First-principles data

[r2SCAN+U] hollandite-type BaTi6O12 (I4/m): mass per unit volume = 4.44 g/cm^3, energy relative to competing phases = 0 meV/atom
[r2SCAN+rVV10] orthorhombic AlNbI8 (Cmcm): mass per unit volume = 4.69 g/cm^3, energy relative to competing phases = -3 meV/atom, cohesive energy = 2.83 eV atom⁻¹
[revTPSS] orthorhombic PdIn3 (Cmcm): mass per unit volume = 8.96 g/cm^3, DOS at the Fermi level = 0.30 per eV per atom
[DFT (r2SCAN)] TlScSiSeS3 (P21): mass per unit volume = 4.48 g/cm^3, energy relative to competing phases = 24 meV/atom, cohesive energy = 4.36 eV atom⁻¹
[DFT (PBEsol)] tetragonal CsTi4Mo6In4 (P4/mmm): mass per unit volume = 6.96 g/cm^3, energy relative to competing phases = 117 meV/atom, DOS at the Fermi level = 0.65 per eV per atom
[DFT (r2SCAN)] hexagonal scandium orthoaluminate (P6_3cm): mass per unit volume = 3.89 g/cm^3, energy relative to competing phases = 12 meV/atom, cohesive energy = 6.80 eV atom⁻¹ [measured: ScAlO3 (perovskite, Pnma): density = 4.28 g/cm³]
[r2SCAN+rVV10] DyAl2Si2 (P-3m1): mass per unit volume = 4.58 g/cm^3, energy relative to competing phases = 1 meV/atom, DOS at the Fermi level = 0.30 per eV per atom
[DFT (r2SCAN)] hexagonal lithium niobite (P-6m2): mass per unit volume = 5.69 g/cm^3, energy relative to competing phases = 28 meV/atom, cohesive energy = 6.00 eV atom⁻¹
[r2SCAN+rVV10] Li3Sc4O5 (P-3m1): mass per unit volume = 3.11 g/cm^3, energy relative to competing phases = 97 meV/atom, cohesive energy = 5.64 eV atom⁻¹, DOS at the Fermi level = 0.29 per eV per atom
[vdW-DF-cx] monoclinic ScTe3 (P2_1/m): mass per unit volume = 6.26 g/cm^3, energy relative to competing phases = 60 meV/atom, DOS at the Fermi level = 0.37 per eV per atom
[DFT (r2SCAN)] GaAl2As3 (Cc): mass per unit volume = 4.22 g/cm^3, energy relative to competing phases = 3 meV/atom, cohesive energy = 3.67 eV atom⁻¹
[DFT (r2SCAN)] orthorhombic LiBe2BO4 (Pnma): mass per unit volume = 2.94 g/cm^3, energy relative to competing phases = 16 meV/atom, cohesive energy = 6.10 eV atom⁻¹
[DFT (r2SCAN)] rhombohedral LuAuO2 (R-3m): mass per unit volume = 10.74 g/cm^3, energy relative to competing phases = 58 meV/atom, cohesive energy = 5.78 eV atom⁻¹
[r2SCAN+rVV10] MgHgTe2 (P-4m2): mass per unit volume = 5.86 g/cm^3, energy relative to competing phases = 15 meV/atom, cohesive energy = 2.47 eV atom⁻¹
[r2SCAN+rVV10] CsScSe2 (R-3m): mass per unit volume = 4.84 g/cm^3, energy relative to competing phases = -27 meV/atom, cohesive energy = 4.45 eV atom⁻¹
[DFT (r2SCAN)] hexagonal Zr6ZnSb2 (P-62m): mass per unit volume = 7.19 g/cm^3, cohesive energy = 5.14 eV atom⁻¹, DOS at the Fermi level = 0.457 per eV per atom
[r2SCAN+rVV10] tetragonal ordered Cs0.5Li0.5Nb11Bi2 (P4mm), without spin polarization: mass per unit volume = 8.50 g/cm^3, cohesive energy = 5.82 eV atom⁻¹, DOS at the Fermi level = 0.932 per eV per atom
[DFT (r2SCAN)] rhombohedral ordered Hf0.25Zr0.75C (R-3m): mass per unit volume = 8.03 g/cm^3, energy relative to competing phases = 2 meV/atom, cohesive energy = 7.76 eV atom⁻¹, DOS at the Fermi level = 0.12 per eV per atom
[r2SCAN+rVV10] KI3 (Cmcm): mass per unit volume = 4.01 g/cm^3, cohesive energy = 2.13 eV atom⁻¹
[DFT (r2SCAN)] orthorhombic AcInO3 (Imma): mass per unit volume = 8.82 g/cm^3, energy relative to competing phases = 15 meV/atom, cohesive energy = 5.66 eV atom⁻¹
[DFT (r2SCAN)] rhombohedral Au3Zn (R-3m): mass per unit volume = 16.25 g/cm^3, cohesive energy = 3.03 eV atom⁻¹, DOS at the Fermi level = 0.246 per eV per atom
[DFT (r2SCAN)] tetragonal Na2SrAl2SiO4(PO4)2 (I4_1/acd): mass per unit volume = 3.77 g/cm^3, energy relative to competing phases = 72 meV/atom, cohesive energy = 5.68 eV atom⁻¹
[DFT (r2SCAN)] HfOS (P4/nmm): mass per unit volume = 9.30 g/cm^3, energy relative to competing phases = 56 meV/atom, cohesive energy = 6.80 eV atom⁻¹
[r2SCAN+rVV10] LaAl3Te6 (P4/ncc): mass per unit volume = 4.92 g/cm^3, energy relative to competing phases = 12 meV/atom, cohesive energy = 3.90 eV atom⁻¹